PdTe3Se2 [P2/m]; PET-OMAD-S (machine-learned potential) (remark: doubtful: the cell and its end members may not have kept one structure); mixing energy relative to PdTe5 and PdSe5 in the P2/m structure: -26.97 meV/atom
PdTe2Se3 [Pm]; HSE06 (remark: doubtful: the cell and its end members may not have kept one structure); mixing energy relative to PdTe5 and PdSe5 in the P2/m structure: -44.59 meV/atom